Computed values

HISS+SOC run on ordered Cd0.6Hg0.4S0.8Te0.2 (No. 44), -1.5% biaxial strain parallel to (100) finished: mean atomic volume = 26 A^3/atom
r²SCAN run on Ba4Po3S (No. 221) finished: mean atomic volume = 44 A^3/atom
r²SCAN run on Sr2LuAgF8 (I4/mmm) (remark: without LO-TO splitting) finished: highest phonon wavenumber at q = 0 (without LO–TO splitting) = 429 1/cm
rVV10 run on VZnBr4 (No. 12) (remark: not the ground state) finished: enthalpy of formation = -1.1 eV per atom
PBE0-1/3 run on ordered Mg0.25Cd0.5Zn0.25S (No. 6) finished: Debye temperature (elastic) = 278.5 K
GGA-PBEsol run on RbNaPtC2 (No. 156) finished: mean atomic volume = 23 A^3/atom
SevenNet-l3i5 (machine-learned potential) run on PdAlO2 (P63/mmc) (remark: without LO-TO splitting) finished: highest phonon wavenumber at q = 0 (without LO–TO splitting) = 755 1/cm
GGA-PBEsol run on Sn7Ge3PbSi (No. 156), at p = 1.5 GPa finished: mean atomic volume = 30 A^3/atom
HSE06 run on Sr2Se3 (No. 109), at p = 2 GPa finished: computed minimum direct band gap = 1.219 eV
SevenNet-0+D3(BJ) (machine-learned potential) run on Sc2AlInO6 (P21/c) finished: Debye temperature (elastic) = 608.3 K
r²SCAN+D3(BJ) run on NbS2F2 (P-1), at 4 GPa finished: computed minimum direct band gap = 1.817 eV
SCAN run on Ca6SnS8 (No. 225) finished: direction-averaged hole mass m_h (harmonic mean) = 0.579 m_0
MACE-MPA-0 (machine-learned potential) run on Ti6Nb4CoPd (No. 139), +0.5% biaxial strain parallel to (110) finished: lowest zone-center optical phonon frequency (negative if imaginary) = 70.44 1/cm
r²SCAN run on calcite CaCO3 (R-3c), +1.5% biaxial strain in the (10-10) plane finished: a-axis length = 4.988 angstrom, cell parameter along the c axis = 17.21 angstrom, volumetric mass density = 2.651 g/cm³, avg. NN distance r_NN = 1.508 angstrom, smallest first-neighbour distance of calcium = 2.368 angstrom, longest Ca bond length in the first coordination shell = 2.385 angstrom; vs measured: unstrained CaCO3 (calcite, R-3c): a = 4.985, c = 17.062 Å (X-ray powder diffraction), density 2.712 g/cm³ (298 K)
DD-r²SCANH run on BeInAlSe4 (No. 82) finished: computed band-gap energy = 3.0 eV
r²SCAN run on CaMgScWO6 (No. 8) finished: lowest zone-center optical phonon frequency (negative if imaginary) = 126.3 1/cm